First-principles data

W [Pm-3n] by PBEsol+SOC -> relative increase in electrical resistivity with temperature at 300 K 0.36 % per K, resistivity ρ at T = 77 K 4.1 uOhm cm, current-weighted carrier mean free path ℓ (300 K) 8.7 nm, Drude momentum relaxation time at 300 K 16 fs, electron thermal conductivity ke at 300 K (WF law) 27 W/(m K), Drude plasma energy 3.3 eV; vs measured: W (Im-3m): plasma energy = 6.4 eV
YZn5 [P6/mmm] by r2SCAN -> relative increase in electrical resistivity with temperature at 300 K 0.35 % per K, resistivity ρ at T = 77 K 3.0 uOhm cm, ρ_wire (8 nm, 300 K, best of three axes) 22 uOhm cm, current-weighted carrier mean free path ℓ (300 K) 9.4 nm, Drude momentum relaxation time at 300 K 11 fs, electron thermal conductivity ke at 300 K (WF law) 46 W/(m K)
Nb1 S1 [P-6m2] by r2SCAN -> relative increase in electrical resistivity with temperature at 300 K 0.39 % per K, resistivity ρ at T = 77 K 2.1 uOhm cm, ρ_wire (8 nm, 300 K, best of three axes) 19 uOhm cm, current-weighted carrier mean free path ℓ (300 K) 4.6 nm, Drude momentum relaxation time at 300 K 7.1 fs, electron thermal conductivity ke at 300 K (WF law) 40 W/(m K)
In1 Pt1 Th1 [P-62m] by PBEsol+SOC -> relative increase in electrical resistivity with temperature at 300 K 0.34 % per K, resistivity ρ at T = 77 K 11 uOhm cm, ρ_wire (8 nm, 300 K, best of three axes) 49 uOhm cm, current-weighted carrier mean free path ℓ (300 K) 7.3 nm, Drude momentum relaxation time at 300 K 14 fs, electron thermal conductivity ke at 300 K (WF law) 15 W/(m K)
Ge2 Lu1 Ni1 [Cmcm] by r2SCAN -> relative increase in electrical resistivity with temperature at 300 K 0.35 % per K, resistivity ρ at T = 77 K 5.0 uOhm cm, ρ_wire (8 nm, 300 K, best of three axes) 36 uOhm cm, current-weighted carrier mean free path ℓ (300 K) 6.1 nm, Drude momentum relaxation time at 300 K 8.3 fs, electron thermal conductivity ke at 300 K (WF law) 28 W/(m K)
Ca2 Pt3 Zn1 [R-3m] by r2SCAN -> relative increase in electrical resistivity with temperature at 300 K 0.35 % per K, resistivity ρ at T = 77 K 2.8 uOhm cm, ρ_wire (8 nm, 300 K, best of three axes) 27 uOhm cm, current-weighted carrier mean free path ℓ (300 K) 14 nm, Drude momentum relaxation time at 300 K 21 fs, electron thermal conductivity ke at 300 K (WF law) 49 W/(m K)
Mg3Pd [P63cm] by r2SCAN -> relative increase in electrical resistivity with temperature at 300 K 0.36 % per K, resistivity ρ at T = 77 K 2.3 uOhm cm, ρ_wire (8 nm, 300 K, best of three axes) 23 uOhm cm, current-weighted carrier mean free path ℓ (300 K) 11 nm, Drude momentum relaxation time at 300 K 13 fs, electron thermal conductivity ke at 300 K (WF law) 55 W/(m K)
Dy1 Rh2 Si2 [I4/mmm] by r2SCAN -> relative increase in electrical resistivity with temperature at 300 K 0.39 % per K, resistivity ρ at T = 77 K 2.4 uOhm cm, ρ_wire (8 nm, 300 K, best of three axes) 22 uOhm cm, current-weighted carrier mean free path ℓ (300 K) 9.6 nm, Drude momentum relaxation time at 300 K 14 fs, electron thermal conductivity ke at 300 K (WF law) 40 W/(m K)
As1 La6 Mg23 [Fm-3m] by r2SCAN -> relative increase in electrical resistivity with temperature at 300 K 0.36 % per K, resistivity ρ at T = 77 K 19 uOhm cm, current-weighted carrier mean free path ℓ (300 K) 4.0 nm, Drude momentum relaxation time at 300 K 9.7 fs, electron thermal conductivity ke at 300 K (WF law) 6.6 W/(m K), Drude plasma energy 2.1 eV
Y2Ni2In [Cmmm] by r2SCAN -> relative increase in electrical resistivity with temperature at 300 K 0.35 % per K, resistivity ρ at T = 77 K 3.2 uOhm cm, ρ_wire (8 nm, 300 K, best of three axes) 17 uOhm cm, current-weighted carrier mean free path ℓ (300 K) 8.6 nm, Drude momentum relaxation time at 300 K 15 fs, electron thermal conductivity ke at 300 K (WF law) 41 W/(m K)
Sc3InO [Pm-3m] by r2SCAN -> relative increase in electrical resistivity with temperature at 300 K 0.40 % per K, resistivity ρ at T = 77 K 3.2 uOhm cm, ρ_wire (8 nm, 300 K, best of three axes) 51 uOhm cm, current-weighted carrier mean free path ℓ (300 K) 4.7 nm, Drude momentum relaxation time at 300 K 12 fs, electron thermal conductivity ke at 300 K (WF law) 22 W/(m K)
Al2 Pd5 Y1 [I4/mmm] by r2SCAN -> relative increase in electrical resistivity with temperature at 300 K 0.37 % per K, resistivity ρ at T = 77 K 1.5 uOhm cm, ρ_wire (8 nm, 300 K, best of three axes) 22 uOhm cm, current-weighted carrier mean free path ℓ (300 K) 27 nm, Drude momentum relaxation time at 300 K 32 fs, electron thermal conductivity ke at 300 K (WF law) 79 W/(m K)
O1 Sc3 Zn1 [Cmcm] by r2SCAN -> relative increase in electrical resistivity with temperature at 300 K 0.37 % per K, resistivity ρ at T = 77 K 7.2 uOhm cm, ρ_wire (8 nm, 300 K, best of three axes) 33 uOhm cm, current-weighted carrier mean free path ℓ (300 K) 5.4 nm, Drude momentum relaxation time at 300 K 16 fs, electron thermal conductivity ke at 300 K (WF law) 14 W/(m K)
HfCuSi2 [P4/nmm] by r2SCAN -> relative increase in electrical resistivity with temperature at 300 K 0.39 % per K, resistivity ρ at T = 77 K 2.3 uOhm cm, ρ_wire (8 nm, 300 K, best of three axes) 34 uOhm cm, current-weighted carrier mean free path ℓ (300 K) 8.2 nm, Drude momentum relaxation time at 300 K 12 fs, electron thermal conductivity ke at 300 K (WF law) 36 W/(m K)
Ir1 Te2 [C2/m] by r2SCAN -> relative increase in electrical resistivity with temperature at 300 K 0.35 % per K, resistivity ρ at T = 77 K 5.3 uOhm cm, ρ_wire (8 nm, 300 K, best of three axes) 62 uOhm cm, current-weighted carrier mean free path ℓ (300 K) 20 nm, Drude momentum relaxation time at 300 K 37 fs, electron thermal conductivity ke at 300 K (WF law) 24 W/(m K)
Ba1 Ca1 Mg17 [R3m] by r2SCAN -> relative increase in electrical resistivity with temperature at 300 K 0.37 % per K, resistivity ρ at T = 77 K 3.9 uOhm cm, ρ_wire (8 nm, 300 K, best of three axes) 46 uOhm cm, current-weighted carrier mean free path ℓ (300 K) 8.3 nm, Drude momentum relaxation time at 300 K 14 fs, electron thermal conductivity ke at 300 K (WF law) 28 W/(m K)
Hf5 Sb3 Zn1 [P63/mcm] by PBEsol+SOC -> relative increase in electrical resistivity with temperature at 300 K 0.35 % per K, resistivity ρ at T = 77 K 13 uOhm cm, ρ_wire (8 nm, 300 K, best of three axes) 65 uOhm cm, current-weighted carrier mean free path ℓ (300 K) 5.2 nm, Drude momentum relaxation time at 300 K 15 fs, electron thermal conductivity ke at 300 K (WF law) 11 W/(m K)
B2 Ir3 La1 [P6/mmm] by PBEsol+SOC -> relative increase in electrical resistivity with temperature at 300 K 0.36 % per K, resistivity ρ at T = 77 K 9.4 uOhm cm, ρ_wire (8 nm, 300 K, best of three axes) 34 uOhm cm, current-weighted carrier mean free path ℓ (300 K) 4.0 nm, Drude momentum relaxation time at 300 K 6.5 fs, electron thermal conductivity ke at 300 K (WF law) 15 W/(m K)
Bi1 Pt1 Se1 [P213] by r2SCAN -> relative increase in electrical resistivity with temperature at 300 K 0.35 % per K, resistivity ρ at T = 77 K 9.0 uOhm cm, ρ_wire (8 nm, 300 K, best of three axes) 80 uOhm cm, current-weighted carrier mean free path ℓ (300 K) 5.6 nm, Drude momentum relaxation time at 300 K 8.9 fs, electron thermal conductivity ke at 300 K (WF law) 16 W/(m K)
SmCuCd [P-62m] by r2SCAN -> relative increase in electrical resistivity with temperature at 300 K 0.34 % per K, resistivity ρ at T = 77 K 8.1 uOhm cm, ρ_wire (8 nm, 300 K, best of three axes) 31 uOhm cm, current-weighted carrier mean free path ℓ (300 K) 4.3 nm, Drude momentum relaxation time at 300 K 7.9 fs, electron thermal conductivity ke at 300 K (WF law) 19 W/(m K)
Cu15Si4-type Li15Ge4 by r2SCAN -> relative increase in electrical resistivity with temperature at 300 K 0.41 % per K, resistivity ρ at T = 77 K 15 uOhm cm, ρ_wire (8 nm, 300 K, best of three axes) 200 uOhm cm, current-weighted carrier mean free path ℓ (300 K) 3.7 nm, Drude momentum relaxation time at 300 K 11 fs, electron thermal conductivity ke at 300 K (WF law) 4.9 W/(m K)
ZrSi2 [Pnma] by r2SCAN -> relative increase in electrical resistivity with temperature at 300 K 0.40 % per K, resistivity ρ at T = 77 K 2.8 uOhm cm, ρ_wire (8 nm, 300 K, best of three axes) 73 uOhm cm, current-weighted carrier mean free path ℓ (300 K) 19 nm, Drude momentum relaxation time at 300 K 29 fs, electron thermal conductivity ke at 300 K (WF law) 26 W/(m K)
Y3Ru4Si12 [Cmce] by PBEsol -> relative increase in electrical resistivity with temperature at 300 K 0.39 % per K, resistivity ρ at T = 77 K 14 uOhm cm, ρ_wire (8 nm, 300 K, best of three axes) 170 uOhm cm, current-weighted carrier mean free path ℓ (300 K) 4.1 nm, Drude momentum relaxation time at 300 K 11 fs, electron thermal conductivity ke at 300 K (WF law) 5.9 W/(m K)
Sc1 Si2 [I41/amd] by r2SCAN -> relative increase in electrical resistivity with temperature at 300 K 0.40 % per K, resistivity ρ at T = 77 K 2.2 uOhm cm, ρ_wire (8 nm, 300 K, best of three axes) 31 uOhm cm, current-weighted carrier mean free path ℓ (300 K) 6.2 nm, Drude momentum relaxation time at 300 K 8.7 fs, electron thermal conductivity ke at 300 K (WF law) 30 W/(m K)